DFT results

Crystal  Symmetry  Theory  Result
Mn2CrNpO8  Cmm2  r2SCAN+U  net spin moment 0.0 μB per atom
Ag2CoY8  Cm  r2SCAN  number of electrons in occupied 4d states per Y atom 2.1; Y 4d-band center vs. E_F (occupied states) -1.23 eV; number of electrons in occupied 3d states per Co atom 8.0; Co 3d-band center vs. E_F (occupied states) -1.69 eV; number of electrons in occupied 4d states per Ag atom 9.7; Ag 4d-band center vs. E_F (occupied states) -5.08 eV
Al3W4Zr2C3  C2/c  r2SCAN  shortest W–C distance 2.06 angstrom; shortest Zr–C distance 2.36 angstrom; d_NN(Al–Al) 2.69 angstrom
Cr5MgSe8  F-43m  r2SCAN  mean atomic volume 22 Å3/atom